First-principles data

Calculations on the (10-10) surface of lutetium fluoride (LuF3) (P-3m1) (10.1 Å thick film) with PBEsol yield a surface energy per unit area of 0.39 J m-2.
Calculations on a (001)-oriented FeSi-type osmium monosilicide surface (P213) (7.2 Å thick film) with PBE yield a surface energy per unit area of 2.52 J m-2.
With PBEsol, we obtain for a (010)-oriented CoNiSi2 surface (Pmn21) (5.2 Å thick film) (remark: doubtful: it includes the strain energy of another functional's geometry) a surface energy per unit area of 2.83 J m-2.
Calculations on a (001)-oriented tetragonal germanium dioxide surface (4.3 Å thick film) with PBEsol yield a surface energy per unit area of 2.48 J m-2.